excess carbon atom in a-Ru80P20, mean over cells, at the highest saddle of the easiest endless path | r2SCAN (remark: a learned potential made the glass) | distance from C to the nearest host atom 1.88 Å | coordination number of C 4.7